DFT results

| Formula | Space group | Functional | Result |
|---|---|---|---|
| ZnBaOSe | No. 63 | r²SCAN | occupation n_4p per Se atom 5.2; occupied Se 4p band center relative to the valence band maximum -1.91 eV |
| RhPdCuGa | F-43m | r²SCAN | average atomic basin volume of rhodium from Bader analysis 16.0 Å³; average atomic basin volume of palladium from Bader analysis 15.6 Å³; average atomic basin volume of copper from Bader analysis 10.6 Å³; average atomic basin volume of gallium from Bader analysis 11.1 Å³ |